DFT results

hexagonal Sr₂TlAsI₂ [P6̄m2], Cd-for-Tl substitution, at a (0001) biaxial strain of +0.75% (ordered structure's axes), site fraction 1/4 | hybrid DFT (HSE06) (remark: doubtful) | total spin magnetic moment of the cell 0.000 Bohr magnetons | largest atomic spin magnetic moment 0.000 Bohr magnetons